Computed values

o-HfO2 (Pca21, no. 29), O_i, total magnetic moment 0 μB for q = +2 and 1 μB for q = +1, metastable configuration at q = +2
functional: HISS
remark: one charge is never the lowest (negative U); the host itself traps this carrier about as well; this method missed its lab check
transition level above valence band (+2/+1): 0.83 eV
transition level below conduction band (+2/+1): 6.14 eV

monoclinic ZrO2 (P21/c, no. 14), Ti_Zr-C_O associate, lowest-energy configuration for each charge state
functional: DD-r2SCAN
remark: its two charges lie on unlike sites or axes; not checked against measurements
transition level above valence band (+2/-2): 3.60 eV
pressure coefficient of the transition level's height above the valence band (+2/-2): 14 meV/GPa
pressure coefficient of the transition level's depth below the conduction band (+2/-2): -12 meV/GPa

Ru (P63/mmc, no. 194), cleavage fracture on a (0001) plane decorated with Al_Ru substitutional defects, Γ_Al = 5.26 nm⁻² (1 per 3 primitive 2D cells), cell charge q = 0, cleaved between atomic planes spaced by 2.13 Å
functional: r²SCAN
rigid separation energy (at a rigid opening of 0.25 Å): 0.429 J/m²
rigid separation energy (at a rigid opening of 0.45 Å): 1.087 J/m²
rigid separation energy (at a rigid opening of 0.5 Å): 1.263 J/m²
rigid separation energy (at a rigid opening of 0.65 Å): 1.787 J/m²
rigid separation energy (at a rigid opening of 0.9 Å): 2.578 J/m²
rigid separation energy (at a rigid opening of 1.4 Å): 3.701 J/m²

a bilayer of PtSSe (S-Pt-Se from the bottom) on PtSe2 in AbC BcA stacking, sites lettered from the bottom, anions in capitals, strained to a common lattice
functional: HSE06 on r2SCAN+rVV10 geometries
remark: not checked against measurements
calculated band gap: 1.3 eV

interstitial H in the Si3N4/Si(111) interface region, 1.3 Å inside a-Si3N4 from interface 2, N coordination number 1 (q = +1) and 1 (q = -1)
functional: r²SCAN
remark: one site in one model; its rebonding leaves an atom further out short of a bond; the H stays a proton, with its electrons on the stack's own atoms; not converged with the cell's size; the same calculation in HSE06 missed its lab check
transition level above valence band of Si (0/-1): 0.73 eV

heavily magnesium-doped BP (F-43m, 2.7×10²¹ dopant atoms/cm³ on 6.25% of the boron sites), neutral dopants in a periodic supercell, undoped r2SCAN lattice parameters, without SOC
functional: r²SCAN
remark: not checked against measurements
Fermi level below the valence band edge (undoped host with as many holes in rigid bands): 0.552 eV
density of states at the Fermi level (undoped host with as many holes in rigid bands): 7.8e+21 per eV per cm³

H-terminated GaP(001)-(2×2), neutral S atom on P's site, one H per dimer, 1.18 nm² cell
functional: r2SCAN+rVV10
mean length of the S atom's bonds to the host (in the seventh atomic layer): 2.46 Å
mean length of the S atom's bonds to the host (in the ninth atomic layer): 2.44 Å

Ru substituting for Si at the Σ5 (310)[001] symmetric tilt grain boundary in fluorite NiSi2, one solute atom per 0.92 nm²
functional: RPBE
remark: not checked against measurements; may depend strongly on the coverage; the fracture surfaces are metastable; the cut leaves faces that lie above the crystal's plain ones
Rice-Wang change in the work of separation per solute atom (negative if embrittling) (solute at its most stable site on either fracture surface): 0.46 eV

ZrN (Fm-3m, no. 225), biaxial tension, εxx = εyy, σzz = 0, z ⊥ (100)
functional: r²SCAN
strain energy (at 0.8% biaxial strain): 2.8 meV/atom
strain energy (at 2% biaxial strain): 16.9 meV/atom
strain energy (at 4% biaxial strain): 63.1 meV/atom
strain energy (at 6% biaxial strain): 132.5 meV/atom
strain energy (at 8% biaxial strain): 219.3 meV/atom

alpha-quartz SiO2(0001) bearing 9.7 geminal silanol groups per square nanometer, Si atom (bonded to 2 H, and to O of the surface) of intact adsorbed SiH2, 0.70 nm⁻² coverage
functional: PBEsol ΔSCF on r2SCAN+rVV10 geometries
remark: its lab check passed, but had no case like this
core-level Si 2p3/2 binding energy (from the vacuum level of the adsorbate-free surface, calibrated to one measured line): 105.75 eV
core-level Si 2p3/2 binding-energy shift (relative to the substrate's own line): -2.69 eV

Zn4SeS3 (P-43m), Si on S's site, an ordered alloy, with the pure elements as reservoirs
functional: HSE
remark: not checked against measurements
formation energy with Fermi level at valence band top (charge -2): 8.96 eV

gas-phase reaction Sr(NEt2)2 → SrH(NEt2) + EtN=CHMe
functional: transition-state theory on CCSD(T)//PBE0-D3(BJ)
remark: not checked against measurements; the saddle lies below the separated products
log10 of the high-pressure rate constant in s⁻¹ (200 °C): 2.3

Hf(NH3)Cp2Cl2 adsorbed on Hf/N-terminated HfN(100)
functional: rev-vdW-DF2
remark: some starts fell apart, so it may be short-lived
shortest bond from adsorbate C to surface Hf: 2.34 Å
shortest bond from adsorbate H to surface Hf: 2.32 Å
shortest bond from adsorbate Cl to surface Hf: 2.75 Å
longest C-C bond length within the adsorbate: 1.56 Å
longest Hf-C bond length within the adsorbate: 2.62 Å
Hf-H bond length within the adsorbate: 2.17 Å

silver diffusion in the Cu lattice
functional: RPBE+D4
remark: the same calculation in r2SCAN missed its lab check
energy of the substitutional Ag above the most stable state of Ag there: 0.00 eV
energy of the pair of substitutional Ag and a vacancy on Cu sites above the most stable state of Ag there: 1.54 eV

indium zinc oxide (amorphous, 1 In per 2 Zn), In atom (neighbours O at 2.02, 2.06, 2.11, 2.25 and 2.27 Å; nearest metal Zn at 3.14 Å; 2.31 Å from the defect) at an O vacancy (charge +2; the missing O was bonded to 2 In and 2 Zn; nearest metals Zn at 1.7 Å, In at 2.2 Å, In at 2.3 Å, Zn at 2.9 Å and Zn at 3.2 Å)
functional: r2SCAN ΔSCF
remark: not checked against measurements; a learned potential made the glass; without the cell's charged background, about 0.2 eV higher per unit of positive charge
core-level In 3d binding-energy shift (relative to its element's mean in the defect-free film): -0.06 eV

GaAs(110), with one OH on each top Ga and one H on each top As, band of the bend of OH bonded to Ga (mixed with the rock of CH3 bonded to Si; the lower in wavenumber of 2 such; 2 modes per cell) at the reacting site after the step O-H* + SiMe3(NMe2) → O-SiMe3* + HNMe2, 1.4 nm² cell
functional: GGA-PBEsol
remark: not checked against measurements; the product may have lower forms; rough, from few k-points
infrared intensity (per cell, summed over both in-plane directions): 270 km/mol

HfZrO4 (Pc), C on O's site next to C on O's site, polar orthorhombic phase, Hf and Zr in alternate (001) planes, charge +1, spin 1/2, on the O site with 2 Hf and 2 Zr at a mean 2.19 Å and the O site with 2 Hf and 2 Zr at a mean 2.19 Å, about C1 symmetry, nucleus: Hf with 6 O at 2.03 to 2.26 Å and 1 C at 2.43 Å, 2.43 Å from the atom with the most spin
functional: r2SCAN on HSE06 geometries
remark: hardly checked against measurements for such a metal; this charge is never the stable one; the isotropic part lacks core polarization
isotropic ¹⁷⁷Hf hyperfine coupling a: -14.5 MHz
axial ¹⁷⁷Hf hyperfine coupling b (A∥ = a + 2b): -0.54 MHz

HI* → H* + I* on Si-terminated Mo3Si(110) with 6.7 I/nm² preadsorbed, cell cross-section 1.35 nm^2
functional: r2SCAN+rVV10//rev-vdW-DF2
remark: the same calculation in rev-vdW-DF2 missed its lab check on clean surfaces' barriers
activation barrier from the adsorbed reactant: 0.52 eV
reverse activation barrier from the separately adsorbed products: 0.70 eV

(0001)-oriented wurtzite-phase ZnO, surface-hydroxylated to 5.6 bridging OH groups/nm², C atom (in C7H19N2Sn; bonded to H, 2 C and Sn) of the adsorbed product of the step O-H* + Sn(iPr)(NMe2)3 → O-Sn(iPr)(NMe2)2* + HNMe2, 0.92 nm⁻² coverage
functional: r2SCAN ΔSCF on r2SCAN+rVV10 geometries
remark: not checked against measurements; the slab has an unscreened polarization field; the product may have lower forms
core-level C 1s binding-energy shift (relative to C bonded to H, 2 C and Sn in gaseous Sn(iPr)(NMe2)3): -1.80 eV
initial-state part of the C 1s shift (relative to C bonded to H, 2 C and Sn in gaseous Sn(iPr)(NMe2)3): -0.77 eV
final-state (screening) part of the C 1s shift (relative to C bonded to H, 2 C and Sn in gaseous Sn(iPr)(NMe2)3): -1.03 eV

La-doped monoclinic HfO2 (P21/c) with La on 12.5% of cation sites and charge-compensating vacancies on 3.12% of O sites, in-plane lattice fixed to the polar phase's (001) plane at +2% biaxial strain, most stable orientation of this phase, one Hf28La4O62 special quasirandom structure
functional: DFT-LDA
remark: not checked against measurements
mean static permittivity (at fixed strain): 18.5
static permittivity normal to the film (at fixed strain, with its long axis in the film's plane and its twofold axis in the film's plane): 20.5
mean optical permittivity: 4.91
lowest principal static permittivity (at fixed strain): 16.1
middle principal static permittivity (at fixed strain): 18.7
highest principal static permittivity (at fixed strain): 20.6

diamond cubic Si (Fd-3m, no. 227), Pt_Si-Bi_Si associate, charge 0, spin 1/2, about Cs symmetry, nucleus: Pt with 3 Si at 2.31 to 2.33 Å and 1 Bi at 2.65 Å, part of the defect and with the most spin
functional: PBEsol on HSE06 geometries
remark: transition-metal guests' couplings missed their lab check; the ground state is unsure; much of the isotropic part may be the PAW potential's error; the orbital term is left out, and may be large
isotropic ¹⁹⁵Pt hyperfine coupling a: 1240 MHz

CH2CHCCH adsorbed on Al-terminated Ni2Al3(10-11)
functional: detailed balance with unit sticking on optB88-vdW//rev-vdW-DF2
remark: the same calculation in rev-vdW-DF2 missed its lab check on binding energies
log10 of the desorption rate constant in s⁻¹ (200 °C): -19.3
log10 of the desorption rate constant in s⁻¹ (300 °C): -12.6
log10 of the desorption rate constant in s⁻¹ (400 °C): -7.9

CoSi(100) slab with one Ir atom substituted at the Si site 3.0 Å below its Co/Si-terminated surface
functional: rev-vdW-DF2
remark: this method missed its lab check on pure metals
segregation energy (from the like site 4.4 Å deep, negative if this site is favored): -0.09 eV

Ge dangling-bond centre with two Ge and one Si neighbours near the interface of SiO2 and relaxed Si0.25Ge0.75(001), 0.5 Å into the Si0.25Ge0.75 from interface 2, total charge 0, reaction: Ge• + HF → Ge-F + H
functional: r²SCAN
remark: one path at one site in one model; not checked against measurements
reaction energy from separated reactants to separated products: 1.04 eV

Ge on Si's site near the interface of nitrided SiO2 on the polar faces of 4H-SiC, 3.2 Å into 4H-SiC from interface 1, Si face (0001) of 4H-SiC against nitrided SiO2
functional: HISS
remark: one site in one model; shallow levels aren't counted
stable charge across the gap of 4H-SiC: 0.00 e

GaN(10-10), with one F on each top Ga and one H on each top N, surface Ga atom (bonded to 3 N, and to Cl of the adsorbate; 1.6 Å below the adsorbate-free surface's top heavy atom) beside reacted SiMe3Cl (split into C3H9FSi (with F from the slab, with no bond to the surface) and Cl (on Ga)), 1.01 nm⁻² coverage
functional: HSE06 ΔSCF on r2SCAN+rVV10 geometries
remark: its lab check passed, but had no case like this; other products may be lower
core-level Ga 2p3/2 binding-energy shift (relative to the substrate's own line): 0.34 eV

gallium zinc oxide (amorphous, 1 Ga per 1 Zn), O atom (neighbours Ga at 1.79 Å (which has 4 O), Zn at 1.94 Å (5 O), Zn at 1.95 Å (4 O)), no defects, quench #2, broadening = 1 eV, energy calibrated to expt. ZnO peak
functional: r2SCAN with a full core hole
remark: not checked against measurements; a learned potential made the glass
peak cross-section of the O K-edge absorption (1st of 2 peaks): 1.13 Mb
peak cross-section of the O K-edge absorption (2nd of 2 peaks): 0.40 Mb

substitutional Ti on an Al site near the amorphous Al2O3/amorphous InGa3Zn2O8 interface, z = 0.0 Å into a-InGa3Zn2O8 (z = 0 at interface 1), bonding neighbors: 5 O
functional: HSE
remark: one site in one model; this method missed its lab check
isotropic Ti-47 hyperfine coupling of the atom with the most spin (charge state 0): 22.9 MHz

indium zinc oxide (amorphous, 5 In per 1 Zn), O atom (bonded to 3 In at 2.09 to 2.19 Å) (the lower in coupling of 2 such), no defects, quench #7
functional: r2SCAN with semicore states
remark: such values missed their lab check; a learned potential made the glass
quadrupole coupling C_Q of ¹⁷O: -2.67 MHz

HI adsorbate on Al/Cu-terminated θ-phase CuAl2(101)
functional: rev-vdW-DF2
remark: this method missed its lab check; some starts fell apart, so it may be short-lived
adsorption energy (negative if bound): -0.30 eV

the reaction cyclo[C(CH)CHCHCHCH]* → cyclo[CCHCHCHCH]* + CH* on Si-terminated HfSi(210) (axes b < c < a)
functional: optB88-vdW//rev-vdW-DF2
remark: the same calculation in rev-vdW-DF2 missed its lab check
activation barrier from the adsorbed reactant: 1.63 eV

clean InAs (110), reaction InCl(g) → InCl* (adsorption of a growth species), periodic surface cell, 1.57 nm²
functional: HSE06-D3(BJ)//r2SCAN+rVV10
remark: not checked against measurements
adsorption energy (negative if bound): -1.68 eV